Crystal	Space group	Case	Theory	Remark	Result
ZnMg5	Amm2	-	PET-OMAD-S (machine-learned potential)	-	formation energy 0.00 eV per atom
Ga2Co2Ge	P-3m1	under biaxial strain of +2% in the (0001) plane, other dimensions fixed	N12	-	calculated band gap 0.00 eV
copper metasilicate (CuSiO3)	Pmma	under biaxial strain of -2.4% in the (001) plane, other dimensions fixed	rev-vdW-DF2	not the ground state; doubtful: the gap is so narrow that the bands may be inverted	mean electron effective mass 1.97 electron masses
Ca3BiClBr2	P4/mmm	-	HLE16	-	hole mass (harmonic mean over directions) 0.445 m_e
ScRbO2	R-3m	-	GGA-PBEsol	-	lowest optical phonon at the zone centre (negative if imaginary) 92.60 cm⁻¹; mean electronic relative permittivity 4.109; long-wavelength refractive index (mean over directions) 2.027; birefringence (extraordinary less ordinary index) -0.139
Co2N	Pnnm	-	RPA@PBEsol	doubtful: it includes the strain energy of another functional's geometry	formation energy 0.26 eV per atom
Sr2AsBr	R-3m	-	BEEF-vdW	-	formation energy -1.71 eV per atom
ThCs2Cl6	Fm-3m	-	r²SCAN	-	shear modulus (Hill average) 5.09 GPa; Young's modulus (Hill average) 13.12 GPa; elastic constant C11 15.79 GPa; elastic constant C12 7.65 GPa; elastic constant C44 5.91 GPa